crystal & symmetry & functional & deformation potential E_def of the valence band [eV] \\
\hline
Li4ZnN2 & R-3m & strained cells' levels (r²SCAN, without spin-orbit coupling) & 2.2 \\